Compound, Space group, System, Method, Remark, Substitution energy [eV]
AlCu, R-3m, "Mn substituting for Cu, 1 in 16", PET-OMat-S (machine-learned potential), -, 0.12
cotunnite-type CaH2, Pnma, "Sb substituting for Ca, 1 in 8", revTPSS, doubtful: it includes the strain energy of another functional's geometry, 5.32
CdHgTe₂, P4̄m2, "point defect Se_Te, 1 in 16", rev-vdW-DF2, -, -0.20
SiGe, Cm, "point defect Pb_Ge (site 2 of 7), 1 in 21", DFT-LDA, doubtful: it includes the strain energy of another functional's geometry, 0.99
Pt₂Ni₆GeSi₃, Pm, "point defect Ga_Si (site 1 of 3), 1 in 6", PET-OMAD-S (machine-learned potential), -, 0.25
Ge₂SiN₄, R3m, "point defect Ga_Si (6-fold site), 1 in 4", DFT-LDA, doubtful: it includes the strain energy of another functional's geometry, 3.71
InGa2AlO6, R3, "Sn substituting for In, 1 in 4", r²SCAN, doubtful: it includes the strain energy of another functional's geometry, 1.91
demicheleite-(I) (BiSI), Pnma, "point defect Se_I, 1 in 8", r²SCAN+D3(BJ), -, 1.80